First-principles data

lutetium bismuth aluminum oxide (LuBiAl2O6) [Fm-3m] was studied in GGA-PBE, where its V/N equals 10.4 Å^3/atom. bcc Fe [Im-3m] (+1.2% uniaxial strain along [001]) was studied in LDA, where its net spin moment equals 2.11 Bohr magnetons per atom. Experimentally, unstrained Fe (Im-3m) has a saturation moment per atom of 2.216 μB (near 0 K). Within GGA-PBEsol, Ru6Ge2Si [P-6] is found to have a ρ of 10.39 g/cm3, an average nearest-neighbor distance ⟨d_NN⟩ of 2.405 angstrom, a lattice constant a of 6.137 angstrom, a lattice parameter c of 3.819 angstrom and an average first-shell bond length around the Ru site of 2.668 angstrom. titanium tungsten niobium silicide (TiW2NbSi4) [Pmm2] was studied in PET-OMat-S (machine-learned potential) (remark: without LO-TO splitting), where its highest Γ-point phonon frequency equals 414 cm⁻¹.